Calculated properties

- ordered MgZr0.5Ti0.5O3 [I4mm], at 5 GPa: SCAN (remark: doubtful: it includes the strain energy of another functional's geometry) enthalpy with the P4/mmm phase taken as zero -272.2 meV atom⁻¹
- PbCdSSe [R3m]: DFT (PBEsol) orientationally averaged effective hole mass (harmonic average) 0.426 mₑ, G_H 25.80 GPa, Hill-averaged Young's modulus 68.55 GPa, C11 99.39 GPa, C12 49.89 GPa
- Ag6InSn [P4/mmm], +2% uniaxial strain along [001]: DFT (PBEsol) lattice parameter a 4.120 Å, cell parameter along the c axis 8.482 Å, mass density 10.16 g/cm³, mean NN distance 2.913 Å, minimum first-shell distance around In 2.913 Å, longest In–X distance (X = first-shell neighbor) 2.946 Å
- Ti3CN2 [P21/m], -3% biaxial strain in the (001) plane: DFT-LDA mean atomic volume 9 Å3/atom
- RuAsP [Pmn2_1]: rev-vdW-DF2 calculated direct band gap 0.819 eV
- HfRu2IrO8 [Pmmm]: DFT (PBE) formation energy from the elements -1.5 eV atom⁻¹
- KSrCO3F [P-6m2], +4.5% uniaxial strain along [0001], other dimensions held: PBE+D3(BJ)-ATM electron effective mass 0.62 mₑ
- Cu2InGaO4 [P-3m1]: DFT (PBE) formation energy from the elements -1.2 eV atom⁻¹
- NbS2 [I4_1/amd]: MACE-MPA-0 (machine-learned potential) mean atomic volume 20 Å3/atom
- wurtzite GaSb [P63mc]: AM05 G_H 30.87 GPa, Hill-averaged Young's modulus 76.74 GPa, C11 95.12 GPa, C12 31.64 GPa, C13 21.35 GPa, C33 108.8 GPa; vs experiment: GaSb (phase not stated): shear modulus = 34.2 GPa (isotropic average); GaSb (sphalerite, F-43m): Young's modulus = 76 GPa
- ordered Cd0.75Zn0.25S [Cm]: r2SCAN meta-GGA electron effective mass 0.17 mₑ
- AgCu2Au [P3m1]: MACE-MPA-0 (machine-learned potential) formation energy from the elements 0.1 eV atom⁻¹
- KI, sheet: HSEsol electron affinity 1.5 eV
- ordered LaAl0.5In0.5Ge0.5Si0.5 [Imm2]: DFT (PBEsol) mean atomic volume 24 Å3/atom
- ordered Mg0.5Zn0.5O [Cmmm]: r2SCAN meta-GGA (remark: without LO-TO splitting) maximum zone-center phonon frequency (no LO-TO splitting) 602 cm^-1
- Ti2W2AlC3 [P3m1], +2% uniaxial strain along [0001]: PET-OMAD-S (machine-learned potential) mean atomic volume 12 Å3/atom